First-principles data

- cadmium(II) oxide (R3m): GGA-PBEsol formation energy -1.02 eV/atom; vs measured: CdO (NaCl structure, Fm-3m): formation enthalpy = -61 kcal/mol
- stannite Cu2CdSiTe4 (I-42m): r²SCAN formation energy -0.23 eV/atom
- Ga2BaSe2Te2 (Cccm): PET-MAD-S 1.6 (machine-learned potential) formation energy -1.12 eV/atom
- Zn2CdMgTe2S2 (P2): r²SCAN+D3(BJ) formation energy -0.84 eV/atom